{"formula": "Hf6C4As", "sg": "Cmcm", "xc": "r²SCAN", "ω_p [eV]": 2.66, "√⟨v_F²⟩ [×10⁵ m/s]": 5.09, "bulk resistivity × electron mean free path [×10⁻¹⁶ Ω m²]": 36.5, "min. plasma freq. [eV]": 1.52, "largest principal plasma frequency [eV]": 3.13, "resistivity scaling figure of merit ρλ for the best axis [×10⁻¹⁶ Ω m²]": 26.1}
{"formula": "Rh2TaTi", "sg": "P4/mmm", "xc": "r²SCAN", "ω_p [eV]": 5.48, "√⟨v_F²⟩ [×10⁵ m/s]": 4.67, "bulk resistivity × electron mean free path [×10⁻¹⁶ Ω m²]": 8.49, "min. plasma freq. [eV]": 4.93, "largest principal plasma frequency [eV]": 6.44, "resistivity scaling figure of merit ρλ for the best axis [×10⁻¹⁶ Ω m²]": 6.34}
{"formula": "Ge2SbTi6", "sg": "P-62m", "xc": "r²SCAN", "ω_p [eV]": 2.08, "√⟨v_F²⟩ [×10⁵ m/s]": 2.56, "bulk resistivity × electron mean free path [×10⁻¹⁶ Ω m²]": 31.1, "min. plasma freq. [eV]": 1.46, "largest principal plasma frequency [eV]": 2.94, "resistivity scaling figure of merit ρλ for the best axis [×10⁻¹⁶ Ω m²]": 15.8}
{"formula": "La3S4", "sg": "I-43d", "xc": "r²SCAN", "ω_p [eV]": 2.06, "√⟨v_F²⟩ [×10⁵ m/s]": 1.94, "bulk resistivity × electron mean free path [×10⁻¹⁶ Ω m²]": 24.0}
{"formula": "YPd3Ga2", "sg": "P6/mmm", "xc": "r²SCAN", "ω_p [eV]": 5.57, "√⟨v_F²⟩ [×10⁵ m/s]": 6.47, "bulk resistivity × electron mean free path [×10⁻¹⁶ Ω m²]": 11.3, "min. plasma freq. [eV]": 3.96, "largest principal plasma frequency [eV]": 7.86, "resistivity scaling figure of merit ρλ for the best axis [×10⁻¹⁶ Ω m²]": 6.77}
{"formula": "V2CrRu", "sg": "Fm-3m", "xc": "r²SCAN", "ω_p [eV]": 4.28, "√⟨v_F²⟩ [×10⁵ m/s]": 4.11, "bulk resistivity × electron mean free path [×10⁻¹⁶ Ω m²]": 12.2, "transport spin polarization P_t [%]": 22}
{"formula": "La4Sn8Zn", "sg": "Pmm2", "xc": "r²SCAN", "ω_p [eV]": 3.00, "√⟨v_F²⟩ [×10⁵ m/s]": 5.40, "bulk resistivity × electron mean free path [×10⁻¹⁶ Ω m²]": 32.1, "min. plasma freq. [eV]": 1.36, "largest principal plasma frequency [eV]": 3.85, "resistivity scaling figure of merit ρλ for the best axis [×10⁻¹⁶ Ω m²]": 20.1}
{"formula": "Ba2Pt4AgGa3", "sg": "P-4m2", "xc": "r²SCAN", "ω_p [eV]": 4.19, "√⟨v_F²⟩ [×10⁵ m/s]": 5.76, "bulk resistivity × electron mean free path [×10⁻¹⁶ Ω m²]": 17.2, "min. plasma freq. [eV]": 2.80, "largest principal plasma frequency [eV]": 4.74, "resistivity scaling figure of merit ρλ for the best axis [×10⁻¹⁶ Ω m²]": 13.6}
{"formula": "Ga3Pd2Y", "sg": "P6/mmm", "xc": "r²SCAN", "ω_p [eV]": 5.55, "√⟨v_F²⟩ [×10⁵ m/s]": 7.77, "bulk resistivity × electron mean free path [×10⁻¹⁶ Ω m²]": 13.3, "min. plasma freq. [eV]": 5.52, "largest principal plasma frequency [eV]": 5.61, "resistivity scaling figure of merit ρλ for the best axis [×10⁻¹⁶ Ω m²]": 13.2}
{"formula": "AgMoPd6", "sg": "P4/mmm", "xc": "r²SCAN", "ω_p [eV]": 3.17, "√⟨v_F²⟩ [×10⁵ m/s]": 3.25, "bulk resistivity × electron mean free path [×10⁻¹⁶ Ω m²]": 19.6, "min. plasma freq. [eV]": 1.75, "largest principal plasma frequency [eV]": 3.68, "resistivity scaling figure of merit ρλ for the best axis [×10⁻¹⁶ Ω m²]": 15.3}
{"formula": "Ir2TiZr", "sg": "Cmcm", "xc": "r²SCAN", "ω_p [eV]": 3.06, "√⟨v_F²⟩ [×10⁵ m/s]": 3.86, "bulk resistivity × electron mean free path [×10⁻¹⁶ Ω m²]": 22.4, "min. plasma freq. [eV]": 1.55, "largest principal plasma frequency [eV]": 4.17, "resistivity scaling figure of merit ρλ for the best axis [×10⁻¹⁶ Ω m²]": 11.6}
{"formula": "Nb2RuTa3", "sg": "Imma", "xc": "r²SCAN", "ω_p [eV]": 5.62, "√⟨v_F²⟩ [×10⁵ m/s]": 5.18, "bulk resistivity × electron mean free path [×10⁻¹⁶ Ω m²]": 8.85, "min. plasma freq. [eV]": 5.01, "largest principal plasma frequency [eV]": 6.42, "resistivity scaling figure of merit ρλ for the best axis [×10⁻¹⁶ Ω m²]": 7.30}
{"formula": "Au4Mg4Sr3", "sg": "Immm", "xc": "r²SCAN", "ω_p [eV]": 3.46, "√⟨v_F²⟩ [×10⁵ m/s]": 5.12, "bulk resistivity × electron mean free path [×10⁻¹⁶ Ω m²]": 23.1, "min. plasma freq. [eV]": 3.03, "largest principal plasma frequency [eV]": 4.16, "resistivity scaling figure of merit ρλ for the best axis [×10⁻¹⁶ Ω m²]": 16.9}
{"formula": "ScTiAg4Al2", "sg": "P4/mmm", "xc": "r²SCAN", "ω_p [eV]": 3.89, "√⟨v_F²⟩ [×10⁵ m/s]": 5.72, "bulk resistivity × electron mean free path [×10⁻¹⁶ Ω m²]": 19.1, "min. plasma freq. [eV]": 3.85, "largest principal plasma frequency [eV]": 3.91, "resistivity scaling figure of merit ρλ for the best axis [×10⁻¹⁶ Ω m²]": 18.7}
{"formula": "Bi4GeSc5", "sg": "I4/m", "xc": "r2SCAN+rVV10", "ω_p [eV]": 3.17, "√⟨v_F²⟩ [×10⁵ m/s]": 6.70, "bulk resistivity × electron mean free path [×10⁻¹⁶ Ω m²]": 34.3, "min. plasma freq. [eV]": 3.16, "largest principal plasma frequency [eV]": 3.18, "resistivity scaling figure of merit ρλ for the best axis [×10⁻¹⁶ Ω m²]": 34.2}
{"formula": "Pd6In2H", "sg": "Fm-3m", "xc": "r²SCAN", "ω_p [eV]": 4.17, "√⟨v_F²⟩ [×10⁵ m/s]": 4.57, "bulk resistivity × electron mean free path [×10⁻¹⁶ Ω m²]": 15.9}